r²SCAN on HSE06 geometries gives a Fe-on-Zr substitution in m-zirconium(IV) oxide (charge +1, spin 5/2, about C1 symmetry, nucleus: O with 1 Fe at 2.07 Å and 3 Zr at 2.11 to 2.24 Å, 2.07 Å from the atom with the most spin) an oxygen-17 quadrupole coupling constant (QCC) of -1.89 MHz and a local spin population from Voronoi analysis of 0.122 electrons.
r²SCAN on HSE06 geometries gives a Cu-on-Si substitution in α-quartz silicon(IV) oxide (charge -1, spin 1, about C2 symmetry, nucleus: O with 1 Si at 1.59 Å and 1 Cu at 1.82 Å, 1.82 Å from the atom with the most spin, mean of 2 alike) an oxygen-17 quadrupole coupling constant (QCC) of -5.54 MHz and a local spin population from Voronoi analysis of 0.245 electrons.
r²SCAN on HSE06 geometries predicts that a N-on-O substitution in polar orthorhombic hafnium(IV) oxide [No. 29] (charge 0, spin 1/2, on the O site with 3 Hf at a mean 2.10 Å, about C1 symmetry, nucleus: O with 4 Hf at 2.12 to 2.26 Å, 2.8 Å from the atom with the most spin) (remark: the electron may be partly the host's own) has an oxygen-17 quadrupole coupling constant (QCC) of -1.15 MHz and a local spin population from Voronoi analysis of 0.027 electrons.
r²SCAN on HSE06 geometries predicts that a N-on-O substitution in ordered Hf<sub>0.5</sub>Zr<sub>0.5</sub>O<sub>2</sub> [No. 7] (polar orthorhombic phase, Hf and Zr in alternate (001) planes, charge +2, spin 1/2, on the O site with 2 Hf and 1 Zr at a mean 2.11 Å, about C1 symmetry, nucleus: O with 2 Zr at 2.05 to 2.16 Å and 1 Hf at 2.10 Å, 2.57 Å from the atom with the most spin) has an oxygen-17 quadrupole coupling constant (QCC) of 1.58 MHz and a local spin population from Voronoi analysis of 0.037 electrons.
r²SCAN on HSE06 geometries gives an Al-on-Ga substitution paired with interstitial O in indium gallium zinc oxide (InGaZnO<sub>4</sub>) [No. 10] (Ga and Zn ordered in rows, charge +1, spin 1/2, about Cs symmetry, nucleus: O with 1 Zn at 2.00 Å and 3 In at 2.15 to 2.18 Å, 3.77 Å from the atom with the most spin, mean of 2 alike) an oxygen-17 quadrupole coupling constant (QCC) of 0.76 MHz and a local spin population from Voronoi analysis of 0.041 electrons.
r²SCAN on HSE06 geometries gives a vacant Al site in θ-aluminum(III) oxide [No. 12] (charge +2, spin 3/2, on the Al site with 4 O at a mean 1.77 Å, about C1 symmetry, nucleus: O with 3 Al at 1.80 to 1.96 Å, 2.98 Å from the atom with the most spin) (remark: a lower, rearranged state exists; the state is in doubt; the ground state is unsure) an oxygen-17 quadrupole coupling constant (QCC) of -6.16 MHz and a local spin population from Voronoi analysis of 0.464 electrons.
PBEsol on HSE06 geometries predicts that a vacancy of O in rutile TiO2 [P42/mnm] (charge 0, spin 1, about C1 symmetry, nucleus: O with 3 Ti at 1.88 to 1.98 Å, 5.8 Å from the atom with the most spin) (remark: the sign means little, as η is near 1) has an oxygen-17 quadrupole coupling constant (QCC) of 0.82 MHz.
r²SCAN on HSE06 geometries predicts that a N-on-O substitution paired with a N-on-O substitution in beta-gallium sesquioxide [No. 12] (charge -1, spin 1/2, on the O site with 3 Ga at a mean 1.87 Å and the O site with 3 Ga at a mean 1.87 Å, about C2h symmetry, nucleus: O with 3 Ga at 1.83 to 1.97 Å, 2.95 Å from the atom with the most spin, mean of 4 alike) (remark: this charge is never the stable one) has an oxygen-17 quadrupole coupling constant (QCC) of 4.93 MHz and a local spin population from Voronoi analysis of 0.005 electrons.